Calculated properties

crystal & symmetry & system & lab value & theory & remark & result \\
\hline
Fe5 W3 & Im-3m, cubic & - & - & PET-OMat-S (machine-learned potential) & - & formation enthalpy 0.14 eV per atom \\
Al2 Ir1 Pt1 & P4/mmm, tetragonal & +3% biaxial strain in the (001) plane & - & revTPSS & - & mean density of states in a window of roughly ±0.2 eV centred on E_F 0.293 states/eV per atom \\
Ba1 Ir1 O4 Sr1 & I4mm, tetragonal & - & - & r2SCAN & - & mean density of states in a window of roughly ±0.2 eV centred on E_F 0.526 states/eV per atom \\
Fe1 Ni1 Se2 & P-4m2, tetragonal & - & - & r2SCAN & not the ground state & mean density of states in a window of roughly ±0.2 eV centred on E_F 0.833 states/eV per atom; mean Fermi velocity ⟨v_F⟩ 2.837 10⁵ m/s; spin polarization near the Fermi level -4.19 %; highest spin moment of any atom 2.948 μB \\
Ge1 Hf1 Si7 Ti7 & Pm, monoclinic & - & - & PBE & - & volume per atom 15.4 A^3/atom \\
Al3 Cu1 Pt1 & P3m1, trigonal & - & - & r2SCAN & - & mean density of states in a window of roughly ±0.2 eV centred on E_F 0.181 states/eV per atom \\
O4 Ta1 Tl1 & Cmc21, orthorhombic & - & - & PBE & - & volume per atom 14.4 A^3/atom \\
Ga4 S2 Se1 Te1 & - & 2D slab, +4% biaxial strain in its plane & - & r2SCAN+D3(BJ) & - & strain energy 27.03 meV/atom; mean in-plane 2D stress (positive = tensile) 3.293 N/m \\
zinc-blende SiGe & - & - & - & LDA & - & bulk modulus 86 GPa \\
ZnO & F-43m & - & band gap = 3.27 eV (zinc blende) & PBE+D3 & - & calculated lowest direct bandgap 0.637 eV \\
Cr1 Na1 S2 & P-3m1, trigonal & - & Cr1 Na1 S2 (caswellsilverite, R-3m): density = 3.3 g/cm³ (calculated from cell, X-ray) & PBEsol & - & length of lattice vector a 3.520 Å; c 6.521 Å; mass density 3.301 g/cm3; mean nearest-neighbour (NN) spacing 2.510 Å \\
As3 Cd4 Cs1 & R-3m, rhombohedral & - & - & LDA & - & mean density of states in a window of roughly ±0.2 eV centred on E_F 0.047 states/eV per atom \\
Al1 Fe1 O3 & R32, rhombohedral & at 4 GPa & Al1 Fe1 O3 (orthorhombic, Pna21) at ambient pressure: saturation moment per atom = 0.08 μB (powder, approximate, spontaneous magnetization per Fe) & PBEsol & - & total magnetic moment per atom 0.00 Bohr magnetons per atom \\
ZrO2 & Pca21 & -2% biaxial strain in the (001) plane & - & WC & - & average electron effective mass 1.13 m0 \\
B2 N1 P1 & R3m, rhombohedral & +0.8% biaxial strain in the (11-20) plane & - & GFN1-xTB (tight binding) & - & strain energy 1.919 meV/atom; mean in-plane stress (negative in compression) 4.219 GPa \\
Ba2 Ga1 O6 Ta1 & Fm-3m, cubic & - & - & GW (G₀W₀@PBE) & - & calculated bandgap 5.40 eV \\